Within r2SCAN+rVV10, monoclinic KLi3Al4Se6 (space group C2/m) is found to have a magnetic moment per atom of 0.0 Bohr magnetons per atom.

The (010) surface of Hf2TiN (space group Immm) was studied in r2SCAN+rVV10, where its work function equals 3.5 eV.